DFT results

crystal & system & method & remark & result \\
\hline
organosilicate glass (SiCOH) with CH3/Si = 1 (Si22C22O33H66 model) & reaction Si-CH3 + CH3OH → Si-OCH3 + CH4 of one molecule with one Si-CH3 bond, at one 1.85 Å bond picked for a low product, with the attacked Si bonded to 3 O and 1 C, and the leaving C to 3 H and 1 Si at angles of 111°, 111° and 112° to the bond, with the molecule beside it, before it reacts & r²SCAN+rVV10 & the glass is a bond-switching model & distance from the attacked Si to the leaving C 1.83 Å; distance from the attacked Si to the molecule's O 4.29 Å; distance from the molecule's O to the transferred H 0.97 Å; distance from the leaving C to the transferred H 3.26 Å \\
organosilicate glass (SiCOH) with one methyl group to three Si (modelled as Si30C10O55H30) & reaction Si-CH3 + HBr → Si-Br + CH4 of one molecule with one Si-CH3 bond, at one 1.84 Å bond picked for a low product, with the attacked Si bonded to 3 O and 1 C, and the leaving C to 3 H and 1 Si at angles of 111°, 111° and 111° to the bond, with the molecule beside it, before it reacts & r²SCAN+rVV10 & the glass is a bond-switching model & distance from the attacked Si to the leaving C 1.84 Å; distance from the attacked Si to the molecule's Br 7.19 Å; distance from the molecule's Br to the transferred H 1.43 Å; distance from the leaving C to the transferred H 6.52 Å \\
CH2-bridged OSG (SiCOH) with CH2 at 25% of the bridging sites (modeled as Si32C16O48H32) & reaction Si-C + H2S → Si-SH + H-C of one molecule with one Si-C bond, at one 1.85 Å bond picked as typical, with the attacked Si bonded to 2 O and 2 C, and the leaving C to 2 H and 2 Si at angles of 110°, 110° and 111° to the bond, in the product & r²SCAN+rVV10 & the glass is a bond-switching model & distance from the attacked Si to the leaving C 3.64 Å; distance from the attacked Si to the molecule's S 2.12 Å; distance from the molecule's S to the transferred H 2.58 Å; distance from the leaving C to the transferred H 1.08 Å \\